Simulation summary

We ran DFT-PBEsol on ScInTe3 (P21/m) and found that its bulk modulus is 27 GPa.

We ran DFT-HSE06 on HfPtGe₂ (P4/nmm) and found that its bulk modulus is 136 GPa.

When NaGeP (R3m) is calculated with DFT-PBEsol, the bulk modulus is 43 GPa.

When In₃Ga₂As₂P₃ (R3m) is calculated with DFT-PBEsol, the bulk modulus is 66 GPa.